DD-r²SCAN predicts that Bi replacing Hf (BiHf) in m-HfO2 (net spin moment: 0 μB for charge +1, 1 μB for charge 0) (remark: one charge is never the lowest (negative U); such barriers missed their lab check, and real ones can be far lower) has a classical thermal barrier for electron capture from the 1D configuration-coordinate model, starting charge state +1 of 1.66 eV and a ΔEb for e⁻ capture (Marcus), initial charge state +1 of 1.76 eV. DD-r²SCAN predicts that B replacing Si (BSi) in alpha-quartz SiO2 (net spin moment: 1 μB for charge 0, 0 μB for charge -1) (remark: one vibration describes it poorly; the carrier changes its orbital on the way; from an extrapolated curve; such barriers missed their lab check, and real ones can be far lower) has a classical h⁺ capture barrier (CCD curve crossing, q_initial = -1) of 1.22 eV.